First-principles data

With r2SCAN+rVV10, we obtain for one Ne atom in BPSG (Si28B6P4O75 model, Si:B:P = 14:3:2) (remark: not checked against measurements; the glass is a bond-switching model) a solution energy at the lowest site (from the free gas, negative if bound, median over 5 cells) of -0.16 eV and a solution energy at the lowest site with zero-point energy (from the free gas, negative if bound, median over 5 cells) of -0.15 eV.

Calculations on a single Cu adatom on Cu(111) with a 3:1 Cu:Sb mixed surface layer with transition-state theory on RPBE with r2SCAN+rVV10's prefactor (remark: not checked against measurements; the added element's arrangement is assumed) yield a rate per path of hopping in the easiest direction (25 °C) of 3.4e+08 s⁻¹, a rate per path of hopping in the easiest direction (100 °C) of 1.9e+09 s⁻¹, a rate per path of hopping in the easiest direction (250 °C) of 1.4e+10 s⁻¹ and a rate per path of hopping in the easiest direction (400 °C) of 4.2e+10 s⁻¹.

With RPBE, we obtain for an N dangling bond (backed by two Si and one Al) near the interface of Si3N4 on the polar faces of Al0.25Ga0.75N (1.2 Å into the amorphous Si3N4 from interface 1, the metal face, (0001), of Al0.25Ga0.75N against Si3N4, total charge 0, reaction: N-H + H′2 → N-H′ + HH′) (remark: one path at one site in one model; an end point may not be fully relaxed; not checked against measurements) an energy of the initial state relative to the neutral passivated site alone and H2 in the gas of 1.54 eV.

With transition-state theory on r2SCAN+rVV10 (no better than guessing on published processes), we obtain for the initial uptake of MoCl5 after the inhibitor bis(dimethylamino)dimethylsilane (100 Pa; a layer with a one-molecule gap in each cell wherever it stays) on bare W(110) versus amorphous Si3N4 with 4.3 NH2 and 4.3 NH per nm² (precursor at 10 Pa) (remark: this method missed its lab check on sticking probabilities; first steps on ideal surfaces, not a film's selectivity; one patch of a glass that a learned potential made; the slab has a lower form; this approach missed its lab check on selectivity; uptake on Si3N4 may be too high; uptake on W(110) may be too high) a log10 of the uptake rate on W(110) over that on Si3N4 (250 °C) of 0.0 and a log10 of the uptake rate on W(110) over that on Si3N4 (400 °C) of 0.1.

Calculations on the nitrogen-on-oxygen substitutional defect in InGaZnO4 (amorphous) (at an O site originally bonded to Ga at 1.90 Å, Zn at 2.13 Å, In at 2.18 Å, In at 2.25 Å, Fermi level at the conduction band minimum, against ½N2 and ½O2) with DD-PBE0 (remark: a learned potential made the glass; not checked against measurements, and a related check on crystals missed; a single hole may be bound too weakly; one site in one model) yield a formation energy (charge 0) of 4.84 eV.

Calculations on an R-type MoSe2 homobilayer with AbA AbA stacking (under a vertical pressure of 8 GPa, sites lettered from the bottom, anions in capitals) with optB86b-vdW (remark: not checked against measurements; sensitive to the choice of valence shells) yield an energy (enthalpy) relative to AbA BcB stacking of 353.44 meV per unit cell and an interlayer spacing between the facing atomic planes of 3.242 Å.

With ωB97M-V//ωB97X-D3(BJ), we obtain for dissociative electron capture by gaseous Si(CF3)Cl2 to give Si(CF3)Cl⁻ and atomic chlorine (remark: not checked against measurements) a thermochemical threshold energy at 0 K of 1.46 eV.

Calculations on butanethiol adsorbed on α-cristobalite SiO2(101) with a surface OCH3 density of 4.9 nm⁻² (1.63 nm² cell) with rev-vdW-DF2//r2SCAN+rVV10 (remark: not checked against measurements) yield a molecular adsorption energy (negative if bound) of -0.41 eV.